First-principles data

| Compound | Space group | Case | Method | Result |
|---|---|---|---|---|
| AuInSe2 | #121 | gap: G0W0, wavelength: 248, thickness: 500 | an independent-particle absorption spectrum (r²SCAN, shifted to G0W0's gap) | computed energy of the absorption threshold above the fundamental gap 0.37 eV; 248 nm refractive index 2.98; optical anisotropy Δn (248 nm) 0.140 |
| orthorhombic LaInO3 | - | - | an independent-particle absorption spectrum (r²SCAN+rVV10, shifted to HSE06's gap) | computed energy of the absorption threshold above the fundamental gap 0.45 eV; optical anisotropy Δn (589 nm) 0.032; 589 nm refractive index 2.09 |
| α-MnMoO4-type CrVO4 | - | gap: own, wavelength: 400, thickness: 500 | r²SCAN+U | computed energy of the absorption threshold above the fundamental gap 0.06 eV; computed Kane energy at the minimum direct band gap 0.03 eV; 400 nm refractive index 2.97; optical anisotropy Δn (400 nm) 0.278 |
| KTl3Se2 | C2/m | - | an independent-particle absorption spectrum (r²SCAN, shifted to HSE06's gap) | computed energy of the absorption threshold above the fundamental gap 0.83 eV; optical anisotropy Δn (589 nm) 0.660; 589 nm refractive index 3.53 |